DFT results

[vdW-DF-C09] Pb2TiRuO6 (P4/mmm): average DOS within approximately ±0.2 eV of the Fermi level = 0.395 states/eV per atom, degree of spin polarisation around EF = 12.30 %, largest atomic spin magnetic moment = 0.269 μB
[PBEsol] TiCoNi2 (P4/mmm), in the TiNi2Pd lattice: average DOS within approximately ±0.2 eV of the Fermi level = 0.921 states/eV per atom, mean Fermi velocity ⟨vF⟩ = 1.765 10⁵ m/s, degree of spin polarisation around EF = -74.41 %, Voigt–Reuss–Hill shear modulus = 81.58 GPa, VRH-averaged elastic modulus E = 202.8 GPa, elastic stiffness coefficient c11 = 201.7 GPa
[AM05] TiCo4Al3 (I4/mmm): average DOS within approximately ±0.2 eV of the Fermi level = 0.716 states/eV per atom, degree of spin polarisation around EF = 29.87 %, largest atomic spin magnetic moment = 0.211 μB
[r2SCAN+D3(BJ)-ATM] Hf2TaTe6 (C2/m): average DOS within approximately ±0.2 eV of the Fermi level = 0.417 states/eV per atom
[r2SCAN] CrNbCN (C2/m): average DOS within approximately ±0.2 eV of the Fermi level = 0.290 states/eV per atom, degree of spin polarisation around EF = -21.53 %, largest atomic spin magnetic moment = 2.588 μB
[HSE06] Ti2V2C3 (R-3m): average DOS within approximately ±0.2 eV of the Fermi level = 0.561 states/eV per atom
[AM05] gold (Au) (Fm-3m), -0.75% (111) biaxial strain: average DOS within approximately ±0.2 eV of the Fermi level = 0.290 states/eV per atom, mean Fermi velocity ⟨vF⟩ = 13.24 10⁵ m/s
[MS-PBEl] WNi2 (Cmcm): average DOS within approximately ±0.2 eV of the Fermi level = 0.731 states/eV per atom
[HLE17] copper (Cu) (Fm-3m), +3% [001] uniaxial strain, lateral dimensions fixed: average DOS within approximately ±0.2 eV of the Fermi level = 0.255 states/eV per atom, mean Fermi velocity ⟨vF⟩ = 13.07 10⁵ m/s
[LAK] Mo6AlSi (P4/mmm), in the Fe6AlSi lattice: average DOS within approximately ±0.2 eV of the Fermi level = 0.604 states/eV per atom
[HSE06] InSbSe4 (C2/m): average DOS within approximately ±0.2 eV of the Fermi level = 0.377 states/eV per atom
[PBEsol] CaCo2Ga2 (I4/mmm): average DOS within approximately ±0.2 eV of the Fermi level = 0.511 states/eV per atom, Voigt–Reuss–Hill shear modulus = 36.99 GPa, VRH-averaged elastic modulus E = 97.86 GPa, elastic stiffness coefficient c11 = 141.8 GPa, elastic stiffness coefficient c12 = 55.04 GPa, elastic stiffness coefficient c13 = 76.97 GPa
[r2SCAN] ordered Hf0.2Zr0.8Zn (P4/mmm), ε_[100] = -1.6%, uniaxial: average DOS within approximately ±0.2 eV of the Fermi level = 0.254 states/eV per atom, strain energy per atom = 1.062 meV per atom, longitudinal stress in uniaxial tension (+) or compression (−) = -1.219 GPa
[r2SCAN] ruthenium carbide (RuC) (Immm): average DOS within approximately ±0.2 eV of the Fermi level = 0.431 states/eV per atom, mean Fermi velocity ⟨vF⟩ = 4.877 10⁵ m/s
[HSE06] TaRh2B4 (Immm): average DOS within approximately ±0.2 eV of the Fermi level = 0.170 states/eV per atom, Voigt–Reuss–Hill shear modulus = 182.9 GPa, VRH-averaged elastic modulus E = 462.8 GPa, VRH Poisson's ratio = 0.265, longitudinal acoustic velocity (polycrystalline average) = 7.244 km/s, transverse wave speed cT in a polycrystalline solid = 4.096 km/s
[LDA (VWN)] Ca5Au4Ga (P4/mmm), in the Ca5Au4Mg lattice (remark: doubtful): average DOS within approximately ±0.2 eV of the Fermi level = 0.736 states/eV per atom